Calculated properties

PBEsol gives CoNi2Fe2 in #85 (superlattice with 2/2 periodicity) a magnetic moment of 1.6 μ_B/atom.
SCAN gives Zn2Mn6CN in #123 a magnetic moment of 1.9 μ_B/atom.
WC predicts that Fe2PdNi in P4/mmm has a magnetic moment of 1.6 μ_B/atom.
LDA gives FeLi2O2 in #164 a magnetic moment of 0.8 μ_B/atom.
PBEsol predicts that In2EuSi2 in #99 has a magnetic moment of 1.4 μ_B/atom.
PBE gives HgZnMn6CN in #99 (superlattice with 1/1 periodicity) (remark: doubtful) a magnetic moment of 1.5 μ_B/atom.
WC predicts that Mn2AsP in Pmc21 (1 + 1 superlattice) has a magnetic moment of 0.8 μ_B/atom.
PBE gives Ni2Pd2Co2FeMn in #47 (superlattice with 1/1 periodicity) a magnetic moment of 1.4 μ_B/atom.